First-principles data

solid Fe(C7H6N)(C5H5) (C7H6N has SMILES N#CC[c-]1cccc1), crystal of discrete molecules packed in P21/c, 4 f.u. in the primitive cell
functional: r2SCAN-D4//rev-vdW-DF2
remark: the same calculation in rev-vdW-DF2 missed its lab check on differences between like compounds
static sublimation energy (no vibrations): 97.3 kJ/mol
sublimation enthalpy at 298 K: 91.7 kJ/mol
D4 dispersion part of the static sublimation energy: 51.7 kJ/mol